{"compound": "Ba2MgAsP", "space_group": "#36", "method": "HSE06 hybrid DFT", "calculated least direct gap [eV]": 1.60, "calculated band gap with spin-orbit coupling [eV]": 1.39}
{"compound": "Tl2Mg2US6", "space_group": "#12", "method": "r2SCAN+rVV10", "electrons per atom (filled shells, S 3p)": 4.7, "band centre from the valence band top (filled shells, S 3p) [eV]": -1.77}
{"compound": "K2Ni(C4O2S2)2·2H2O", "space_group": "P21/c", "method": "r2SCAN+rVV10", "mean Bader charge (K) [e]": 0.89, "mean Bader charge (Ni) [e]": 0.58, "mean Bader charge (H) [e]": 0.59, "mean Bader charge (C) [e]": 0.35, "mean Bader charge (O) [e]": -1.23, "mean Bader charge (S) [e]": -0.03}
{"compound": "La6PdZn", "space_group": "#139", "method": "r2SCAN meta-GGA", "calculated band gap [eV]": 0.0}
{"compound": "Sr3Ti2RuO9", "space_group": "#164", "method": "r2SCAN meta-GGA", "nearest neighbours (Ti–O) [Å]": 1.95, "nearest neighbours (Ru–O) [Å]": 1.97, "nearest neighbours (Sr–O) [Å]": 2.76}
{"compound": "Sr2Ni3Zn2", "space_group": "#12", "method": "r2SCAN meta-GGA", "mean Bader charge (Sr) [e]": 1.33, "mean Bader charge (Ni) [e]": -0.67, "mean Bader charge (Zn) [e]": -0.32}
{"compound": "Tl2LaAcS4", "space_group": "#10", "method": "r2SCAN+rVV10", "electrons per atom (filled shells, Ac 6d)": 1.8, "electrons per atom (filled shells, Ac 5f)": 0.5, "band centre from the valence band top (filled shells, Ac 5f) [eV]": -3.04, "electrons per atom (filled shells, S 3p)": 4.7, "band centre from the valence band top (filled shells, S 3p) [eV]": -1.96}
{"compound": "LaInAs", "space_group": "#129", "method": "r2SCAN+rVV10", "states at the Fermi level [per eV per atom]": 0.30}
{"compound": "CrSiO2", "space_group": "#13", "method": "r2SCAN+U", "resistivity times mean free path along worst axis [×10⁻¹⁶ Ω m²]": 320}
{"compound": "V4WMn3", "space_group": "P4/mmm", "method": "r2SCAN meta-GGA", "field gradient Vzz (W) [×10²¹ V/m²]": 16.5, "field gradient's asymmetry (W)": 0.00}
{"compound": "C14H4S12", "space_group": "P-1", "method": "r2SCAN+rVV10 shifted to the HSE06 gap", "refractive index at 589 nm (at 52° from a)": 1.87, "refractive index at 589 nm (at 28° from b)": 2.55, "refractive index at 589 nm (at 35° from c)": 2.64}
{"compound": "C5H9BrI5N5O", "space_group": "P-1", "method": "r2SCAN+rVV10", "energy above hull [meV/atom]": 99, "cohesive energy [eV/atom]": 3.93, "density [g/cm³]": 3.32, "formation energy with spin-orbit coupling [eV/atom]": -0.270}
{"compound": "Na4Tl3InO8", "space_group": "#166", "method": "r2SCAN meta-GGA", "calculated band gap with spin-orbit coupling [eV]": 1.24}
{"compound": "ordered YMg0.75Zn0.25", "space_group": "#123", "method": "r2SCAN meta-GGA", "shear modulus [GPa]": 29.0, "Young's modulus [GPa]": 72.3, "Poisson ratio": 0.25, "density [g/cm³]": 3.88, "hydrostatic bulk modulus [GPa]": 47.5, "universal anisotropy index": 1.9}
{"compound": "C15H11BrO2S", "space_group": "#2", "method": "r2SCAN+rVV10", "distance to the next valence band [eV]": 0.00}
{"compound": "Ag6Au2Ga", "space_group": "C2/m", "method": "r2SCAN meta-GGA", "states at the Fermi level per eV per atom of its element (Ag 4d)": 0.040, "states at the Fermi level per eV per atom of its element (Au 5d)": 0.090, "states at the Fermi level per eV per atom of its element (Ga 4s)": 0.14, "states at the Fermi level per eV per atom of its element (Ga 4p)": 0.42}
{"compound": "LiRhGa5", "space_group": "#123", "method": "r2SCAN meta-GGA", "states at the Fermi level [per eV per atom]": 0.34}
{"compound": "CaGeSe2", "space_group": "#31", "method": "r2SCAN+rVV10", "elastic constant (C44) [GPa]": 20.2, "elastic constant (C55) [GPa]": 48.6, "elastic constant (C66) [GPa]": 21.6}
{"compound": "LaPtTe", "space_group": "#12", "method": "r2SCAN+rVV10", "plasma frequency [eV]": 0.45, "rms Fermi velocity [×10⁵ m/s]": 2.62, "resistivity times mean free path [×10⁻¹⁶ Ω m²]": 663, "lowest plasma frequency [eV]": 0.38, "highest plasma frequency [eV]": 0.50, "resistivity times mean free path along best axis [×10⁻¹⁶ Ω m²]": 566}
{"compound": "AlPSe", "space_group": "#12", "method": "r2SCAN+rVV10 shifted to the HSE06 gap", "refractive index at long wavelengths": 2.55, "electronic permittivity": 6.51, "refractive index at 589 nm": 2.70, "birefringence at long wavelengths": 0.284, "birefringence at 589 nm": 0.377, "onset of direct absorption at 1 per μm [eV]": 2.03}
{"compound": "LaMgZnGe2", "space_group": "#119", "method": "r2SCAN meta-GGA", "absorption of a small sphere in water (400 to 700 nm) [μm²/μm³]": 13, "absorption of a small sphere in water (700 to 1350 nm) [μm²/μm³]": 4.6}
{"compound": "CaPdP", "space_group": "#109", "method": "r2SCAN meta-GGA", "remark": "metallic, and in good metals electrons carry most of the heat", "bulk over shear modulus": 2.54, "longitudinal sound speed [km/s]": 5.31, "transverse sound speed [km/s]": 2.70, "mean sound speed [km/s]": 3.02, "Debye temperature [K]": 334, "minimum lattice thermal conductivity [W/(m K)]": 0.82}
{"compound": "NH2TeF5", "space_group": "#4", "method": "r2SCAN+rVV10", "mean Bader basin volume (N) [Å³]": 15.8, "mean Bader basin volume (H) [Å³]": 2.9, "mean Bader basin volume (Te) [Å³]": 8.2, "mean Bader basin volume (F) [Å³]": 15.1}
{"compound": "Gd5Ir2", "space_group": "#15", "method": "r2SCAN meta-GGA", "remark": "metallic, and in good metals electrons carry most of the heat", "bulk over shear modulus": 2.72, "longitudinal sound speed [km/s]": 3.05, "transverse sound speed [km/s]": 1.52, "mean sound speed [km/s]": 1.70, "Debye temperature [K]": 169, "minimum lattice thermal conductivity [W/(m K)]": 0.38}
{"compound": "SrCa2LaSe4", "space_group": "P2/m", "method": "r2SCAN+rVV10", "mean Bader charge (Sr) [e]": 1.45, "mean Bader charge (Ca) [e]": 1.47, "mean Bader charge (La) [e]": 1.66, "mean Bader charge (Se) [e]": -1.51}
{"compound": "ThAgAsO", "space_group": "#129", "method": "r2SCAN meta-GGA", "energy above hull [meV/atom]": 0.0, "cohesive energy [eV/atom]": 5.68, "density [g/cm³]": 9.75, "formation energy with spin-orbit coupling [eV/atom]": -2.046}
{"compound": "MgCrO4·5H2O", "space_group": "#2", "method": "r2SCAN+rVV10", "distance to the next valence band [eV]": 0.01}
{"compound": "C13H10BrN3O", "space_group": "#2", "method": "r2SCAN+rVV10", "electron density of states mass [m_e]": 9.0, "effective density of conduction states at 300 K [per cm³]": 6.8e+20, "distance to the next conduction band [eV]": 0.12, "hole mass [m_e]": 8.3, "hole density of states mass [m_e]": 8.7, "effective density of valence states at 300 K [per cm³]": 6.5e+20}
{"compound": "Sr2BiNiO6", "space_group": "#87", "method": "r2SCAN+U shifted to the HSE06 gap", "refractive index at 589 nm (across c)": 3.62, "refractive index at 589 nm (along c)": 2.58}
{"compound": "Ba4CaS5", "space_group": "R-3m", "method": "r2SCAN+rVV10", "electron density of states mass [m_e]": 1.1, "effective density of conduction states at 300 K [per cm³]": 2.9e+19, "distance to the next conduction band [eV]": 0.48, "hole mass [m_e]": 1.6, "hole density of states mass [m_e]": 1.6, "effective density of valence states at 300 K [per cm³]": 5.2e+19}
{"compound": "Hf3Ni4Bi2Sb2", "space_group": "#121", "method": "r2SCAN meta-GGA", "gap slope with pressure [meV/GPa]": -0.8, "calculated gap slope with log volume [eV]": 0.09, "calculated least direct gap slope with log volume [eV]": -0.12, "hydrostatic bulk modulus [GPa]": 115}
{"compound": "Ca2MnTaO6", "space_group": "#2", "method": "r2SCAN+U", "distance to the next valence band of its spin [eV]": 0.01}